First-principles data

## corundum (Al2O3), defect pair of a substitutional Hf impurity at the Al site and a vacant Al site (HfAl–VAl), charge +2, spin 2, about C1 symmetry, nucleus: O with 4 Al at 1.89 to 2.04 Å, 5.11 Å from the atom with the most spin
r²SCAN on HSE06 geometries results
remark: the ground state is unsure
quadrupole coupling eQVzz/h of ¹⁷O: -2.18 MHz
net spin on the atom (in its Voronoi cell): 0.237 electrons

## monoclinic HfO2 [P21/c], Ca on Hf's site next to N on O's site, charge -2, spin 1/2, on the O site with 4 Hf at a mean 2.20 Å, about C1 symmetry, nucleus: O with 2 Hf at 1.96 to 2.04 Å and 1 Ca at 2.21 Å, 2.69 Å from the atom with the most spin
r²SCAN on HSE06 geometries results
quadrupole coupling eQVzz/h of ¹⁷O: -0.95 MHz
net spin on the atom (in its Voronoi cell): 0.028 electrons

## monoclinic ZrO2, defect pair of a substitutional Ge impurity at the Zr site and a vacant O site (GeZr–VO), charge -1, spin 1/2, on the O site with 3 Zr at a mean 2.09 Å, about C1 symmetry, nucleus: O with 3 Zr at 2.06 to 2.16 Å, 2.76 Å from the atom with the most spin
r²SCAN on HSE06 geometries results
quadrupole coupling eQVzz/h of ¹⁷O: -1.01 MHz
net spin on the atom (in its Voronoi cell): 0.017 electrons